We ran HSE06 (partly with r2SCAN force constants) + T-matrix and Boltzmann transport on the point defect Ce_Zn in GaInZnO4 (space group R3m) (orientationally averaged, ordered configuration, 1×10²⁰ cm⁻³ defects in the +2 charge state, without scattering by free carriers) (remark: the same calculation in r2SCAN missed its lab check on dopants that give free carriers; the real, disordered material conducts heat much less well) and found that its LTC at 300 K with the defect modelled solely by its mass difference ΔM is 20.9 W/(m·K).